DFT results

Task: estimate the DD-RSH-CAM result for a K dopant on a Zr site in PZT 50/50 [R3m] (remark: this charge state isn't settled).
Answer: minimum K–O interatomic distance in charge state -3 2.28 Å and displacement of K from the lattice site in charge state -3 0.19 Å